Formula; Space group; System; experiment; Functional; Remark; Result
Tl2HSBr; P2_1/m; -; -; hybrid DFT (HSE06); -; V/N 29.2 Å³/atom
Ti-Rh compound Ti4Rh3; R-3; -; -; DFT (r2SCAN); -; density of states within about 0.4 eV of the Fermi energy 1.020 states/eV per atom
indium aluminum selenide InAlSe2; C2/m; -; -; DFT (r2SCAN); -; "crystal density 4.247 g/cm^3; average nearest-neighbour interatomic distance 2.500 angstrom; lattice parameter a 11.15 angstrom; cell parameter along the b axis 5.997 angstrom; lattice parameter c 7.021 angstrom; conventional unit-cell parameter β 93.09 °"
ZrTi2Te6; P-31m; Ta substituting for Ti, 1 in 6; -; hybrid DFT (HSE06); -; density of states within about 0.4 eV of the Fermi energy 0.279 states/eV per atom
Ti-Cu-Al compound TiCu2Al; Fm-3m; Ni on the Al site (NiAl), 1 in 8; -; hybrid DFT (HSE06); -; density of states within about 0.4 eV of the Fermi energy 0.291 states/eV per atom
Mg4Zr5; I4/mmm; -; -; DFT (PBEsol); -; density of states within about 0.4 eV of the Fermi energy 1.018 states/eV per atom
stannite Cu2HgGeS4; I-42m; Se substituting for S, 1 in 16; undoped Cu2HgGeS4 (high-temperature orthorhombic, Pmn21): band gap = 1.6 eV; HSE12s; -; "calculated widest band gap in the vicinity of the Fermi level 1.399 eV; calculated energy gap between occupied and unoccupied states 1.399 eV"
Sn2Te5; C2/m; (100) surface, 17.5 Å film; -; hybrid DFT (HSE06); -; ionization energy 4.95 eV
TaW2Al; Immm; -; -; hybrid DFT (HSE06); doubtful: it relaxed to a cell whose proportions differ from the given one's by over 8%; density of states within about 0.4 eV of the Fermi energy 0.470 states/eV per atom
D019 WIr3; -; Mn on the W site (MnW), 25% Mn; -; DFT (PBEsol); -; "density of states within about 0.4 eV of the Fermi energy 0.643 states/eV per atom; spin polarization ratio near the Fermi energy 27.91 %; M_tot per cell 2.924 Bohr magnetons; largest on-site spin moment 2.932 Bohr magnetons"
Ir-Zn-Al compound Ir2ZnAl; Fm-3m; (110) surface, 10.6 Å film; -; DFT (PBEsol); -; surface formation energy 2.36 J m-2
Rb-Mg-Bi compound RbMgBi; P4/nmm; neutral Rb-site vacancy (VRb), 24-atom cell; -; r2SCAN+rVV10; -; "calculated widest band gap in the vicinity of the Fermi level 0.894 eV; calculated energy gap between occupied and unoccupied states 0.000 eV"
Ta2Mo3; R-3m; (0001) surface, 13.9 Å film; -; HSE12s; doubtful: it includes the strain energy of another functional's geometry; surface formation energy 3.93 J m-2
Hf2Ti2Se5Te3; Pm; sheet, 2 layers; -; HSE06+D3(BJ); -; WF 4.96 eV
NaAlPo2; I4/mcm; (101) surface, 8.0 Å film; -; PET-MAD-S 1.6+D3(BJ) (machine-learned potential); -; surface formation energy 0.51 J m-2
Y2Sc4InGaC2; I4/mmm; -; -; vdW-DF2; -; "maximum phonon frequency at Γ (simulation cell) 500.3 cm-1; ν (Hill average) 0.191; aggregate compressional wave velocity V_P 6.156 km/s; shear sound speed (polycrystalline) 3.804 km/s; Debye temperature from elastic constants 452.9 K"
zirconium titanium sulfide ZrTi4S10; P-3m1; neutral O at an interstitial site (O_{i}), 45-atom cell; -; HSE06+D3(BJ); -; "calculated widest band gap in the vicinity of the Fermi level 0.454 eV; calculated energy gap between occupied and unoccupied states 0.454 eV"
Mo-Rh-Pt compound Mo2Rh2Pt5; C2/m; (100) surface, 4.1 Å film; -; DFT (r2SCAN); -; density of states within about 0.2 eV of the Fermi energy 1.248 states/eV per atom
BaMgAg2In2; P-3m1; -; -; r2SCAN+SOC; -; density of states within about 0.4 eV of the Fermi energy 0.453 states/eV per atom
yttrium fluoroselenide; P6_3/mmc; Bi on the Se site (BiSe), 1 in 18; -; hybrid DFT (HSE06); -; "calculated widest band gap in the vicinity of the Fermi level 0.934 eV; M_tot per cell 1 Bohr magnetons; largest on-site spin moment 0.335 Bohr magnetons"
Cu2HgSnSeS3; Cm; -; -; LAK; doubtful: it includes the strain energy of another functional's geometry; Cu2HgSnSe4–Cu2HgSnS4 mixing energy (I-42m endmembers as reference) 3.222 meV per atom
Cu2InAlTe4; I-42m; -; -; DFT (PBEsol); -; "c13 44.82 GPa; c33 75.24 GPa; c44 31.08 GPa; ν (Hill average) 0.315; aggregate compressional wave velocity V_P 3.851 km/s; shear sound speed (polycrystalline) 2.001 km/s"
palladium silicide Pd3Si; I-4; Ag on the Pd site (AgPd) (14-fold site), 4.17% Ag; -; hybrid DFT (HSE06); -; density of states within about 0.4 eV of the Fermi energy 0.311 states/eV per atom
V-Pt compound VPt3; Pm-3m; Ga on the vanadium site (Ga_{V}), 1 in 8; -; mBEEF; -; "density of states within about 0.4 eV of the Fermi energy 0.795 states/eV per atom; spin polarization ratio near the Fermi energy 50.57 %; M_tot per cell 9.623 Bohr magnetons; largest on-site spin moment 1.847 Bohr magnetons"